Calculated properties

rhombohedral Al₆Ga₁₂Pd (space group R-3) / r²SCAN / Pd–Ga nearest-neighbor distance 2.57 Å / Ga–Al nearest-neighbor distance 2.63 Å
trigonal ThNaCsBr₆ (space group P-31c) / r2SCAN+rVV10 / mean atomic volume 41.4 A^3/atom
Mn13FeSi2O22 (space group P-3m1) / r2SCAN+U / mean Mn Bader volume 9.6 Å^3 / mean Fe Bader volume 8.5 Å^3 / mean Si Bader volume 2.8 Å^3 / mean O Bader volume 13.1 Å^3
tetragonal WCs₂OCl₅ (space group I4mm) / r2SCAN+U+rVV10 / TN 4.5 K / TMF 11 K / paramagnetic Curie–Weiss temperature -11 K / energy width of the spin-wave spectrum 5.5 meV / spin-wave velocity vsw (maximum) 4.2 km/s
monoclinic Cu₅LaBa₂S₆ (space group C2/m) / GW (G₀W₀@r2SCAN) / quasiparticle residue at the top of the valence band 0.71 / renormalisation factor Z at the conduction-band minimum 0.78
orthorhombic ScMgBa₂Se₅ (space group Cmc2₁) / r2SCAN+rVV10 / shear modulus G 15.1 GPa / E-modulus 40.4 GPa / Poisson ratio (ν) 0.33 / ρ_calc 4.86 g/cm³ / bulk modulus 39.4 GPa / universal elastic anisotropy index 0.56
tetragonal CaLi₂GeO₄ (space group I-42m) / r²SCAN / Ca NQCC (absolute value) 1.71 MHz / highest Ca NQR frequency 0.367 MHz / Ge-site Vzz 1.58 ×10²¹ V/m² / electric field gradient asymmetry η at the germanium nucleus 0.00 / Ge NQCC (absolute value) 7.47 MHz / highest Ge NQR frequency 1.25 MHz
monoclinic La₃Si₂O₈F (space group C2/c) / HSE / calculated bandgap 6.61 eV
orthorhombic NpLiRbS₃ (space group Cmcm) / r2SCAN+rVV10 / mean Rb Bader volume 27.6 Å^3 / mean Li Bader volume 3.3 Å^3 / mean Np Bader volume 19.3 Å^3 / mean S Bader volume 33.3 Å^3
tetragonal Al₃AuRh₂ (space group P4/mmm) / r²SCAN / mean atomic volume 14.2 A^3/atom
Sm2SiO4Te (space group P21/c) / r²SCAN / Si–O nearest-neighbor distance 1.61 Å / Sm–O nearest-neighbor distance 2.32 Å / Sm–Te nearest-neighbor distance 3.14 Å
orthorhombic Sn₂TeSe₂ (space group Immm) / r2SCAN+rVV10 / plasma frequency ωp 3.77 eV / r.m.s. Fermi speed 6.78 ×10⁵ m/s / λ × ρ0 24.5 ×10⁻¹⁶ Ω m² / minimum plasma frequency 3.10 eV / plasma frequency along the direction where it is highest 4.49 eV / resistivity–mean free path product along the best axis 18.0 ×10⁻¹⁶ Ω m²
orthorhombic Au₂CsSbSe₄ (space group I222) / r2SCAN+rVV10 / Sb 5p electron count per atom (filled states) 2.6 / Se 4p electron count per atom (filled states) 4.6 / centroid of the occupied Se 4p PDOS (E_VBM = 0) -2.47 eV
orthorhombic ordered Sr₀.₅Ca₀.₅Al (space group Amm2) / r²SCAN / shear modulus G 19.0 GPa / E-modulus 47.6 GPa / Poisson ratio (ν) 0.25 / ρ_calc 2.40 g/cm³ / bulk modulus 31.2 GPa / universal elastic anisotropy index 1.6
monoclinic RuZrLi₄O₆ (space group C2) / r²SCAN / magnetic moment 0.00 μB per atom
orthorhombic Ag₅Y₆Ge (space group Cmmm) / r²SCAN / Y-4d N(EF) per eV per Y atom 0.84 / Ag-4d N(EF) per eV per Ag atom 0.056 / Ge-4s N(EF) per eV per Ge atom 0.011 / Ge-4p N(EF) per eV per Ge atom 0.29
tetragonal InAu₃Y₄ (space group P4/mmm) / r²SCAN (remark: metallic, and in good metals electrons carry most of the heat) / ratio of bulk to shear moduli (K/G) 2.61 / longitudinal speed of sound 3.72 km/s / vt 1.87 km/s / average sound velocity 2.10 km/s / Debye temp. 217 K / minimum phonon thermal conductivity 0.50 W m⁻¹ K⁻¹
orthorhombic Hf₅Sc₃ (space group Pmm2) / r²SCAN / calculated bandgap 0.00 eV
monoclinic FeCo₂Se₄ (space group C2/m) / r²SCAN / ρ_calc 6.67 g/cm³
tetragonal Rh₃MgLa₂As₄ (space group P-4m2) / r²SCAN / plasma frequency ωp 3.77 eV / r.m.s. Fermi speed 5.33 ×10⁵ m/s / λ × ρ0 19.6 ×10⁻¹⁶ Ω m² / minimum plasma frequency 2.60 eV / plasma frequency along the direction where it is highest 4.24 eV / resistivity–mean free path product along the best axis 16.2 ×10⁻¹⁶ Ω m²
tetragonal MoNbTa₂ (space group P4/mmm) / r²SCAN / (ρλ)_max (worst transport axis) 5.74 ×10⁻¹⁶ Ω m²
Zr5Al2C3 (space group R-3m) / r²SCAN / incompressibility 142 GPa
hexagonal SnNi₃Mg₂ (space group P6₃/mmc) / HSE / calculated bandgap 0.00 eV
Zr4N3S (space group P63/mmc) / r²SCAN / plasma frequency ωp 4.40 eV / r.m.s. Fermi speed 5.68 ×10⁵ m/s / λ × ρ0 15.3 ×10⁻¹⁶ Ω m² / minimum plasma frequency 3.10 eV / plasma frequency along the direction where it is highest 4.92 eV / resistivity–mean free path product along the best axis 12.4 ×10⁻¹⁶ Ω m²